Simulation summary

Task: estimate the PET-OMAD-S (machine-learned potential) result for cubic Si<sub>3</sub>As<sub>4</sub> in P-43m, #215.
Answer: mean atomic volume 21.1 A^3/atom

Task: estimate the rev-vdW-DF2 result for a neutral Te interstitial in WMo3Se2Te6 in Pmm2 (24-atom cell, from the pure elements).
Answer: energy of formation 3.44 eV

Task: estimate the r²SCAN result for a neutral V<sub>In</sub> center in hexagonal InGa<sub>2</sub>N<sub>3</sub> in P6<sub>3</sub>mc, #186 (36-site supercell).
Answer: computed widest gap in the density of states around E<sub>F</sub> 0.202 eV and computed highest occupied to lowest unoccupied eigenvalue gap 0.202 eV

Task: estimate the PBE result for a neutral In-on-Al antisite in InGa2Al3P6 in P31m (36-atom cell, from the pure elements).
Answer: energy of formation 0.87 eV